compound, symmetry, case, functional, remark, lattice thermal conductivity κL at 200 K [W m⁻¹ K⁻¹], lattice thermal conductivity κL at 400 K [W m⁻¹ K⁻¹], lattice thermal conductivity κL at 600 K [W m⁻¹ K⁻¹]
4H-carborundum, -, "tantalum on the carbon site, 4H polytype, quasi-cubic (k) C site, charge +2, 1 unpaired electron, Ta relaxed off the site, no free-carrier scattering, 1e20 defects/cm³, averaged over directions", HSE06 (partly with r2SCAN force constants) + T-matrix and Boltzmann transport, "the same calculation in r2SCAN missed its lab check on dopants that give free carriers; the defect's scattering is probably a little low; leaves out scattering by the defect's spin or reorientation; from a small supercell, whose images affect the defect strongly", 135, 80.5, 62.4
w-aluminium nitride, -, "cobalt interstitial, charge -1, no free-carrier scattering, 1e20 defects/cm³, averaged over directions", r2SCAN + T-matrix and Boltzmann transport, this method missed its lab check on dopants that give free carriers; the defect's scattering is probably a little low, 199, 107, 76.9
c-diindium trioxide, -, "boron on the indium site, C2-symmetric In site, charge +3, 1 unpaired electron, B relaxed off the site, no free-carrier scattering, 1e20 defects/cm³", HSE06 (partly with r2SCAN force constants) + T-matrix and Boltzmann transport, the same calculation in r2SCAN missed its lab check on dopants that give free carriers; the defect's scattering is probably a little low; leaves out scattering by the defect's spin or reorientation, 13.8, 7.31, 5.28
sphalerite zinc telluride, -, "aluminum on the zinc site, charge +1, no free-carrier scattering, 1e20 defects/cm³", PBEsol (partly with r2SCAN force constants) + T-matrix and Boltzmann transport, the same calculation in r2SCAN missed its lab check on dopants that give free carriers; the defect's scattering is probably a little low, 30.9, 13.7, 8.11
rhombohedral IGZO (ZnInGaO4), "R3m, no. 160", "gold on the indium site, ordered model, neutral, 1e20 defects/cm³, averaged over directions", r2SCAN + T-matrix and Boltzmann transport, "this method missed its lab check; the real, disordered material conducts heat much less well", 32.9, 14.9, 9.61
diamond (carbon), -, "copper interstitial, charge -2, 1 unpaired electron, no free-carrier scattering, 1e20 defects/cm³", r2SCAN + T-matrix and Boltzmann transport, this method missed its lab check on dopants that give free carriers; leaves out scattering by the defect's spin or reorientation, 520, 307, 289
alpha-Al2O3, R-3c, "interstitial Si, charge +2, no free-carrier scattering, 1e20 defects/cm³, averaged over directions", HSE06 (partly with r2SCAN force constants) + T-matrix and Boltzmann transport, the same calculation in r2SCAN missed its lab check on dopants that give free carriers; the defect's scattering is probably a little low, 38.1, 18.7, 13.2
monoclinic HfO2, P21/c, "P on O's site, threefold O site, charge -1, P relaxed off the site, no free-carrier scattering, 1e20 defects/cm³, averaged over directions", r2SCAN + T-matrix and Boltzmann transport, this method missed its lab check on dopants that give free carriers; the defect's scattering is probably a little low; the host's anharmonic force constants fit less well than usual, 14.4, 7.87, 5.61